{"formula": "gaseous CCl2", "case": "name: dichloromethylene", "xc": "ωB97X-D3(BJ)", "distance from central C to ligand Cl [Å]": 1.705, "bond angle ∠(Cl–C–Cl) [degrees]": 109}